Computed values

crystal; symmetry; theory; calculated minimum direct band gap [eV]; calculated band gap with SOC [eV]
orthorhombic CuGaCl4; Pna21; HSE06; 3.83; 3.80